{"compound": "UCr2", "space_group": "Imma", "method": "GGA-PBEsol", "lowest optical-branch frequency at the BZ center (negative for an imaginary mode) [cm⁻¹]": 83.90}
{"compound": "hexagonal YPd2Al3 intermetallic", "space_group": "No. 191", "method": "HSE06", "lowest optical-branch frequency at the BZ center (negative for an imaginary mode) [cm⁻¹]": 126.2}
{"compound": "tetragonal Ba2Al2P2O", "space_group": "No. 139", "method": "MACE-MPA-0 (machine-learned potential)", "lowest optical-branch frequency at the BZ center (negative for an imaginary mode) [cm⁻¹]": -69.13}
{"compound": "tetragonal beryllium cobalt silicide (BeCo2Si)", "space_group": "No. 123", "method": "GGA-PBEsol", "lowest optical-branch frequency at the BZ center (negative for an imaginary mode) [cm⁻¹]": 198.2}
{"compound": "ZrRuFeSi", "space_group": "F-43m", "method": "GGA-PBEsol", "lowest optical-branch frequency at the BZ center (negative for an imaginary mode) [cm⁻¹]": 236.3}
{"compound": "tetragonal Mn4Fe4Ni intermetallic", "space_group": "No. 139", "method": "MACE-MPA-0 (machine-learned potential)", "lowest optical-branch frequency at the BZ center (negative for an imaginary mode) [cm⁻¹]": 75.45}
{"compound": "orthorhombic RhCu2 intermetallic", "space_group": "No. 63", "method": "GGA-PBEsol", "lowest optical-branch frequency at the BZ center (negative for an imaginary mode) [cm⁻¹]": 108.3}
{"compound": "orthorhombic GeSi7C2", "space_group": "No. 44", "method": "PET-OMat-S (machine-learned potential)", "lowest optical-branch frequency at the BZ center (negative for an imaginary mode) [cm⁻¹]": 76.12}
{"compound": "orthorhombic Ag2CdPbSSe3", "space_group": "No. 38", "method": "MACE-MPA-0 (machine-learned potential)", "lowest optical-branch frequency at the BZ center (negative for an imaginary mode) [cm⁻¹]": 19.38}
{"compound": "trigonal Cd3Hg5S4Se4", "space_group": "No. 156", "method": "MACE-MPA-0 (machine-learned potential)", "lowest optical-branch frequency at the BZ center (negative for an imaginary mode) [cm⁻¹]": 13.62}
{"compound": "AsCl3", "space_group": "R-3", "system": "at 3 GPa", "method": "HSE06+D3", "lowest optical-branch frequency at the BZ center (negative for an imaginary mode) [cm⁻¹]": 63.76}
{"compound": "Ge3SeTe2", "space_group": "Pmmn", "method": "PET-OMat-S (machine-learned potential)", "lowest optical-branch frequency at the BZ center (negative for an imaginary mode) [cm⁻¹]": -86.70}
{"compound": "trigonal lead yttrium molybdenum oxide (Pb3Y2MoO9)", "space_group": "No. 164", "method": "PET-OMat-S (machine-learned potential)", "lowest optical-branch frequency at the BZ center (negative for an imaginary mode) [cm⁻¹]": -110.7}
{"compound": "trigonal Pt2Co3 intermetallic", "space_group": "No. 164", "method": "SevenNet-0 (machine-learned potential)", "lowest optical-branch frequency at the BZ center (negative for an imaginary mode) [cm⁻¹]": 24.94}
{"compound": "tetragonal Fe7Al intermetallic", "space_group": "No. 139", "method": "MEAM (force field)", "lowest optical-branch frequency at the BZ center (negative for an imaginary mode) [cm⁻¹]": 150.4}
{"compound": "cubic indium manganese zinc fluoride (In2MnZnF6)", "space_group": "No. 225", "method": "PBEsol+U", "lowest optical-branch frequency at the BZ center (negative for an imaginary mode) [cm⁻¹]": -32.96}
{"compound": "Ni8Cd", "space_group": "I4/mmm", "method": "GGA-PBEsol", "lowest optical-branch frequency at the BZ center (negative for an imaginary mode) [cm⁻¹]": 137.2}
{"compound": "tetragonal ZrScTi2Ni8Zn4", "space_group": "No. 139", "method": "PET-OMat-S (machine-learned potential)", "lowest optical-branch frequency at the BZ center (negative for an imaginary mode) [cm⁻¹]": 66.61}
{"compound": "tetragonal FeIn3 intermetallic", "space_group": "No. 136", "method": "HSE06", "remark": "doubtful: a missing or small moment may come from starting with too little spin, or none", "lowest optical-branch frequency at the BZ center (negative for an imaginary mode) [cm⁻¹]": 49.10}
{"compound": "orthorhombic MoRuCoAl intermetallic", "space_group": "No. 47", "method": "GGA-PBEsol", "lowest optical-branch frequency at the BZ center (negative for an imaginary mode) [cm⁻¹]": 118.0}
{"compound": "tetragonal magnesium copper bismuth antimonide (Mg2Cu2BiSb)", "space_group": "No. 115", "method": "GGA-PBEsol", "lowest optical-branch frequency at the BZ center (negative for an imaginary mode) [cm⁻¹]": 51.27}
{"compound": "BiInSe2Te", "space_group": "R-3m", "method": "PET-OMat-S+D3(BJ) (machine-learned potential)", "lowest optical-branch frequency at the BZ center (negative for an imaginary mode) [cm⁻¹]": 21.48}
{"compound": "hexagonal K2Cd intermetallic", "space_group": "No. 191", "method": "HSE06", "lowest optical-branch frequency at the BZ center (negative for an imaginary mode) [cm⁻¹]": -36.90}
{"compound": "trigonal chromium aluminum oxide (Cr6Al2O)", "space_group": "No. 164", "method": "MACE-MPA-0 (machine-learned potential)", "remark": "doubtful: it relaxed to a cell whose proportions differ from the given one's by over 8%", "lowest optical-branch frequency at the BZ center (negative for an imaginary mode) [cm⁻¹]": 78.84}